DFT results

Compound & System & Functional & Remark & Result \\
\hline
regular Si-Si bond with added OH near the interface of SiO2 on Si0.75Ge0.25(001) strained to Si & in the Si$_{0.75}$Ge$_{0.25}$, 1.6 Å away from interface 1 & HSE06 & one site in one model; its depth differs with its charge & net magnetic moment (spin only) in charge state -1 0.00 μ_B \\
interstitial H near the interface of GeO2 on Ge(110) & 0.9 Å into the amorphous GeO2 from interface 2, bonded to 1 O at charge +1, bonded to 1 O at charge -1 & HSE06 & one site in one model; the H stays a proton, with its electrons on the stack's own atoms & net magnetic moment (spin only) in charge state -1 0.00 μ_B; shortest bond length of the H atom, to O, charge state -1 0.976 angstrom; intrinsic atomic orbital charge, H atom, q = -1 0.34 e \\
interstitial hydrogen near the 4H-SiC(1$\bar{1}$00)/SiO$_{2}$ interface & host a-SiO$_{2}$, depth from interface 2: 1.8 Å, bonded neighbors: 1 O at q = +1, 1 O at q = -1 & HSE06 & one site in one model & net magnetic moment (spin only) in charge state +1 0.00 μ_B; shortest bond length of the H atom, to O, charge state +1 1.021 angstrom; intrinsic atomic orbital charge, H atom, q = +1 0.39 e \\
P vacancy near the pseudomorphic In$_{0.5}$Ga$_{0.5}$P/GaAs(001) interface & 0.7 Å from interface 1 on the In$_{0.5}$Ga$_{0.5}$P side, at a site with 3 Ga and 1 In nearest neighbours & HSE06 & one site in one model & net magnetic moment (spin only) in charge state +3 0.00 μ_B; shortest Ga-In internuclear distance across the vacancy with the defect in charge state +3 4.80 angstrom \\
extra H atom at an interstitial site near the amorphous HfO$_{2}$/amorphous SiO$_{2}$ interface & 1.8 Å deep in the amorphous HfO$_{2}$ measured from interface #1, number of bonds: 1 to O for charge +1 e, 2 to Hf for charge -1 e & HSE06 & one site in one model & net magnetic moment (spin only) in charge state -1 0.00 μ_B; shortest bond length of the H atom, to Hf, charge state -1 1.832 angstrom; intrinsic atomic orbital charge, H atom, q = -1 -0.19 e \\
interstitial oxygen near the interface between SiO$_{2}$ and Si(111) & 0.7 Å into Si from interface 2, 2 Si bonds at q = 0, 2 Si bonds at q = -2 & HSE06 & one site in one model; its rebonding leaves an atom further out short of a bond; its depth differs with its charge & net magnetic moment (spin only) in charge state -2 0.00 μ_B; shortest bond length of the O atom, to Si, charge state -2 1.707 angstrom; intrinsic atomic orbital charge, O atom, q = -2 -0.95 e \\
substitutional Ga on an Hf site near the amorphous HfO$_{2}$/amorphous InGa$_{3}$Zn$_{2}$O$_{8}$ interface & a-HfO$_{2}$ side, 5.8 Å from interface 2, site with 7 O nearest neighbors & HSE06 & one site in one model & net magnetic moment (spin only) in charge state +1 0.00 μ_B; shortest bond length of the Ga atom, to O, charge state +1 1.890 angstrom; intrinsic atomic orbital charge, Ga atom, q = +1 1.04 e \\
•N≡Ga3 dangling bond with an added F, near the interface of Si$_{3}$N$_{4}$ on polar-face GaN & distance from interface 2 1.0 Å, within GaN, (000$\bar{1}$) N-face in contact with Si$_{3}$N$_{4}$ & HSE06 & one site in one model; the passivant doesn't stay bonded at the defect; the defect moves or rebonds away from this site; its depth differs with its charge & net magnetic moment (spin only) in charge state -2 0.00 μ_B; shortest bond length of the F atom, to Si, charge state -2 1.662 angstrom; intrinsic atomic orbital charge, F atom, q = -2 -0.56 e \\
a Si vacancy with added H near the interface of Si3N4 on Si(001) & 1.2 Å into the Si from interface 1 & HSE06 & one site in one model & net magnetic moment (spin only) in charge state -1 0.00 μ_B; shortest bond length of the H atom, to N, charge state -1 1.012 angstrom; intrinsic atomic orbital charge, H atom, q = -1 0.29 e \\
vacancy on the Si site near the interface of the HfO$_{2}$/SiO$_{2}$ layers on Si(001) & interface 1: upper (001) face of Si next to SiO$_{2}$, distance into Si: 1.7 Å, site coordination: 4 Si & HSE06 & one site in one model; the defect moves or rebonds away from this site & net magnetic moment (spin only) in charge state +2 0.00 μ_B; shortest distance between Si atoms on opposite sides of the vacancy, charge state +2 3.00 angstrom \\
interstitial O near the interface of Hf$_{0.5}$Zr$_{0.5}$O$_{2}$/SiO$_{2}$ on Si(001) & 1.9 Å into the amorphous Hf0.5Zr0.5O2 from interface 2, the first interface of SiO2 with Hf0.5Zr0.5O2, bonded to 2 Hf + 1 O at charge 0, bonded to 2 Hf + 1 Zr at charge -2 & HSE06 & one site in one model & net magnetic moment (spin only) in charge state 0 0.00 μ_B; length of the shortest bond formed by the O atom, with O, in the 0 charge state 1.452 angstrom; intrinsic atomic orbital charge, O atom, q = 0 -0.42 e \\
In on P's site near the interface of pseudomorphic In0.5Ga0.5As on InP(001) & 5.2 Å into the InP from interface 1, at a site bonded to 4 In & HSE06 & one site in one model & net magnetic moment (spin only) in charge state -2 0.00 μ_B; length of the shortest bond formed by the In atom, with In, in the -2 charge state 2.642 angstrom; intrinsic atomic orbital charge, In atom, q = -2 -0.44 e \\
V_O with 2 N substituting for 2 adjacent O, near the amorphous SiO$_{2}$/amorphous InGaZnO$_{4}$ interface & in the amorphous SiO$_{2}$, 0.3 Å away from interface 1 & HSE06 & one site in one model; involves a charge at which two N have bonded as N2 or its anion; the defect moves or rebonds away from this site & net magnetic moment (spin only) in charge state +4 0.00 μ_B \\
single Cl atom on a freestanding 1H-MoS$_{2}$ monolayer with one S vacancy in the top surface & site it lands in, approaching from the top & HSE06-D3(BJ) on r2SCAN+rVV10 geometries & - & net spin magnetic moment μ$_{s}$ 1 μ_B; calculated Γ-point energy gap E$_{g}$ in a supercell with 80 sheet atoms 1.05 eV \\
Al vacancy near the interface of SiO$_{2}$ on polar Al$_{0.25}$Ga$_{0.75}$N surfaces & 1.4 Å deep in Al$_{0.25}$Ga$_{0.75}$N from interface 2, the N-polar (000$\bar{1}$) face of Al$_{0.25}$Ga$_{0.75}$N in contact with SiO$_{2}$, 4-fold N coordinated & HSE06 & one site in one model; the defect moves or rebonds away from this site & net magnetic moment (spin only) in charge state +4 1 μ_B; shortest distance between N atoms on opposite sides of the vacancy, charge state +4 1.27 angstrom; highest Hirshfeld atomic spin density, on N, q = +4 0.69 μ_B \\
O-vacancy–2F complex near the interface of an orthorhombic Hf$_{0.5}$Zr$_{0.5}$O$_{2}$(100) layer on amorphous Al$_{2}$O$_{3}$ & in the amorphous Al$_{2}$O$_{3}$, 0.0 Å away from interface 1 & HSE06 & one site in one model & net magnetic moment (spin only) in charge state 0 0.00 μ_B \\
S_O near the amorphous HfO$_{2}$/WS$_{2}$ monolayer heterointerface & a-HfO$_{2}$ side, 0.7 Å from interface 1, site with 2 Hf nearest neighbors & HSE06+D3(BJ) & one site in one model & net magnetic moment (spin only) in charge state 0 0.00 μ_B; shortest bond length of the S atom, to Hf, charge state 0 2.472 angstrom; intrinsic atomic orbital charge, S atom, q = 0 -0.58 e \\
(V_O + N) near the interface of β-Ga$_{2}$O$_{3}$($\bar{2}$01) with overlying amorphous SiO$_{2}$ & β-Ga$_{2}$O$_{3}$, d = 1.0 Å from interface 1 & HSE06 & one site in one model & net magnetic moment (spin only) in charge state +1 2 μ_B; shortest bond length of the N atom, to Ga, charge state +1 1.888 angstrom; intrinsic atomic orbital charge, N atom, q = +1 -0.59 e; highest Hirshfeld atomic spin density, on O, q = +1 0.81 μ_B \\
extra Ga atom at an interstitial site near the amorphous HfO$_{2}$/amorphous In$_{3}$GaZn$_{2}$O$_{8}$ interface & 3.5 Å into the amorphous HfO2 from interface 1, bonded to 5 O at charge +3, bonded to 1 Hf + 3 O at charge +1 & HSE06 & one site in one model & net magnetic moment (spin only) in charge state +1 0.00 μ_B; shortest bond length of the Ga atom, to O, charge state +1 2.019 angstrom; intrinsic atomic orbital charge, Ga atom, q = +1 0.33 e \\
one Br atom on free-standing monolayer 1H-WS$_{2}$ with two S vacancies, one in each face and as close as they can be & activated complex for permeation & RPBE-D3(0) on r2SCAN+rVV10 geometries & bonds of the sheet break open; new bonds form within the sheet; an electronic state is unsure & net spin magnetic moment μ$_{s}$ 1 μ_B \\
O interstitial near the amorphous HfO$_{2}$/monolayer WSe$_{2}$ interface & 0.2 Å into the monolayer WSe2 from interface 1, bonded to 1 Hf + 1 Se at charge 0, bonded to 3 Hf at charge -2 & HSE06+D3(BJ) & one site in one model & net magnetic moment (spin only) in charge state 0 0.00 μ_B; shortest bond length of the O atom, to Se, charge state 0 1.685 angstrom; intrinsic atomic orbital charge, O atom, q = 0 -0.80 e \\
Ge adatom on free-standing monolayer 2H-MoSe$_{2}$ & - & HSE06 & such sites, shapes and spins missed their lab check & net spin polarization N_↑ − N_↓ in the +2 charge state 0.0 μ_B; nearest-neighbour Ge–Se distance in charge state +2 2.52 angstrom; Ge atom height h relative to the outer atomic plane of the sheet at charge +2 1.52 angstrom; Bader charge on Ge (q = +2) 0.87 e; net spin polarization N_↑ − N_↓ in the +1 charge state 1 μ_B; nearest-neighbour Ge–Se distance in charge state +1 2.56 angstrom \\
V_O + N near the interface of a-Al$_{2}$O$_{3}$ on a-In$_{3}$GaZn$_{2}$O$_{8}$ & in the amorphous In$_{3}$GaZn$_{2}$O$_{8}$, 2.6 Å away from interface 1 & HSE06 & one site in one model; the defect moves or rebonds away from this site & net magnetic moment (spin only) in charge state +5 0.00 μ_B; shortest bond length of the N atom, to O, charge state +5 1.228 angstrom; intrinsic atomic orbital charge, N atom, q = +5 0.36 e \\
an O vacancy near the interface of HfO2 on Ge(001) & 1.2 Å into the amorphous HfO2 from interface 1, the upper (001) face of Ge against HfO2, at a site bonded to 1 Ge + 1 Hf & HSE06 & one site in one model; the defect moves or rebonds away from this site & net magnetic moment (spin only) in charge state +2 0.00 μ_B; shortest Ge-Hf internuclear distance across the vacancy with the defect in charge state +2 3.55 angstrom \\
extra O atom at an interstitial site near the amorphous ZrO$_{2}$/amorphous SiO$_{2}$ interface & 0.6 Å deep in the amorphous ZrO$_{2}$ measured from interface #1, number of bonds: 2 to O for charge +2 e, 2 to Si and 1 to Zr for charge -2 e & HSE06 & one site in one model; the defect moves or rebonds away from this site; its depth differs with its charge & net magnetic moment (spin only) in charge state -2 0.00 μ_B; shortest bond length of the O atom, to Si, charge state -2 1.607 angstrom; intrinsic atomic orbital charge, O atom, q = -2 -0.88 e \\
single NO molecule on a free-standing h-BN monolayer containing a ten-atom hole of two fused rings, with one H on each of its 8 rim atoms & the relaxed defect's two sides differ, and one is called the upper, in its physisorption well on the way out below & HSE06-D3(BJ) on r2SCAN+rVV10 geometries & - & net spin magnetic moment μ$_{s}$ 1 μ_B; calculated Γ-point energy gap E$_{g}$ in a supercell with 94 sheet atoms 2.82 eV \\
As dangling bond (backed by two Ga and one As) with S in place of the As near the interface of Al2O3 on As-terminated GaAs(001) & interface 2: GaAs(001)/Al$_{2}$O$_{3}$, lower GaAs face, As termination, 1.2 Å into GaAs & HSE06 & one site in one model & net magnetic moment (spin only) in charge state 0 0.00 μ_B; shortest bond length of the S atom, to As, charge state 0 2.313 angstrom; intrinsic atomic orbital charge, S atom, q = 0 -0.18 e \\
substitutional N on an O site near the amorphous HfO$_{2}$/amorphous InGaZn$_{4}$O$_{7}$ interface & a-InGaZn$_{4}$O$_{7}$ side, 4.0 Å from interface 2, local coordination 1 Ga + 2 Zn & HSE06 & one site in one model & net magnetic moment (spin only) in charge state -1 0.00 μ_B; shortest bond length of the N atom, to Ga, charge state -1 1.846 angstrom; intrinsic atomic orbital charge, N atom, q = -1 -1.51 e \\
O vacancy with 2 N in place of 2 O beside it near the interface of amorphous Al2O3 on bixbyite In2O3(001) & located in bixbyite-type In$_{2}$O$_{3}$ at a distance of 0.0 Å from interface 1 & HSE06 & one site in one model; involves a charge at which two N have bonded as N2 or its anion & net magnetic moment (spin only) in charge state +6 0.00 μ_B \\
one O atom on free-standing monolayer 1H-WSe$_{2}$ with two Se vacancies, one in each face and as close as they can be & activated complex for permeation & HSE06-D3(BJ) on r2SCAN+rVV10 geometries & bonds of the sheet break open & net spin magnetic moment μ$_{s}$ 2 μ_B; magnitude of the strongest oppositely oriented atomic moment, PAW-sphere integration 0.10 μ_B; largest magnitude among the atomic moments, PAW sphere 0.58 μ_B; calculated Γ-point energy gap E$_{g}$ in a supercell with 79 sheet atoms 1.12 eV \\
regular Si-Si bond with added H and Cl near the interface of Si4O5N2 on Si(001) & 1.0 Å from interface 1 on the Si side & HSE06 & one site in one model; the defect moves or rebonds away from this site & net magnetic moment (spin only) in charge state 0 0.00 μ_B \\
V_O with 2 N substituting for 2 adjacent O, near the amorphous HfO$_{2}$/amorphous In$_{2}$O$_{3}$ interface & in the amorphous In$_{2}$O$_{3}$, 6.5 Å away from interface 1 & HSE06 & one site in one model; involves a charge at which two N have bonded as N2 or its anion; the defect moves or rebonds away from this site & net magnetic moment (spin only) in charge state +5 1 μ_B; highest Hirshfeld atomic spin density, on N, q = +5 0.34 μ_B \\